Formula  Symmetry  Functional  Result
Mn5Fe2S8  Aea2  r²SCAN  noncollinear (NCL) energy gain ΔE vs. the lowest collinear (CL) state 2.1 meV per magnetic atom; energy lowering due to spin noncollinearity with the structure frozen 1.8 meV per magnetic atom; stabilisation energy of non-coplanar magnetic order with respect to the lowest-energy planar or collinear order 0.0 meV per magnetic atom; energy gain of the lowest magnetic state found (collinear or noncollinear) over the trial's own order 2.1 meV per magnetic atom; energy of the FM state above the lowest magnetic order (collinear or noncollinear) 344 meV per magnetic atom
Mn2Rh3O8H  R-3m  r²SCAN  noncollinear (NCL) energy gain ΔE vs. the lowest collinear (CL) state 11.9 meV per magnetic atom; energy lowering due to spin noncollinearity with the structure frozen 22.6 meV per magnetic atom; stabilisation energy of non-coplanar magnetic order with respect to the lowest-energy planar or collinear order 0.0 meV per magnetic atom; energy gain of the lowest magnetic state found (collinear or noncollinear) over the trial's own order 19.2 meV per magnetic atom; spin-spin angle θ_ij of the nearest noncollinear pair 120 degrees; net magnetisation per magnetic atom with non-collinear spins allowed 0.00 Bohr magnetons
CrWO4  I41md  r2SCAN+U  noncollinear (NCL) energy gain ΔE vs. the lowest collinear (CL) state 0.0 meV per magnetic atom; energy lowering due to spin noncollinearity with the structure frozen 0.0 meV per magnetic atom; stabilisation energy of non-coplanar magnetic order with respect to the lowest-energy planar or collinear order 0.0 meV per magnetic atom; energy gain of the lowest magnetic state found (collinear or noncollinear) over the trial's own order 0.0 meV per magnetic atom; net magnetisation per magnetic atom with non-collinear spins allowed 2.00 Bohr magnetons; net magnetization after relaxing the spin orientations 0.73 T
β-Fe2O3  -  r2SCAN+U  noncollinear (NCL) energy gain ΔE vs. the lowest collinear (CL) state 0.0 meV per magnetic atom; energy lowering due to spin noncollinearity with the structure frozen 4.2 meV per magnetic atom; stabilisation energy of non-coplanar magnetic order with respect to the lowest-energy planar or collinear order 0.0 meV per magnetic atom; energy gain of the lowest magnetic state found (collinear or noncollinear) over the trial's own order 0.0 meV per magnetic atom; net magnetisation per magnetic atom with non-collinear spins allowed 0.00 Bohr magnetons; net magnetization after relaxing the spin orientations 0.00 T
Bi4Fe2O9  P1  r2SCAN+rVV10  noncollinear (NCL) energy gain ΔE vs. the lowest collinear (CL) state 15.3 meV per magnetic atom; energy lowering due to spin noncollinearity with the structure frozen 8.5 meV per magnetic atom; stabilisation energy of non-coplanar magnetic order with respect to the lowest-energy planar or collinear order 0.9 meV per magnetic atom; energy gain of the lowest magnetic state found (collinear or noncollinear) over the trial's own order 15.3 meV per magnetic atom; spin-spin angle θ_ij of the nearest noncollinear pair 125 degrees; net magnetisation per magnetic atom with non-collinear spins allowed 0.00 Bohr magnetons
Bi14Fe12MoO42  C2  r2SCAN+rVV10  noncollinear (NCL) energy gain ΔE vs. the lowest collinear (CL) state 0.0 meV per magnetic atom; energy lowering due to spin noncollinearity with the structure frozen 0.0 meV per magnetic atom; stabilisation energy of non-coplanar magnetic order with respect to the lowest-energy planar or collinear order 0.0 meV per magnetic atom; energy gain of the lowest magnetic state found (collinear or noncollinear) over the trial's own order 0.0 meV per magnetic atom; net magnetisation per magnetic atom with non-collinear spins allowed 0.00 Bohr magnetons; net magnetization after relaxing the spin orientations 0.00 T
CaZn3Fe8O16  C2  r2SCAN+U  noncollinear (NCL) energy gain ΔE vs. the lowest collinear (CL) state 0.0 meV per magnetic atom; energy lowering due to spin noncollinearity with the structure frozen 0.0 meV per magnetic atom; stabilisation energy of non-coplanar magnetic order with respect to the lowest-energy planar or collinear order 0.0 meV per magnetic atom; energy gain of the lowest magnetic state found (collinear or noncollinear) over the trial's own order 0.0 meV per magnetic atom; net magnetisation per magnetic atom with non-collinear spins allowed 3.75 Bohr magnetons; net magnetization after relaxing the spin orientations 1.13 T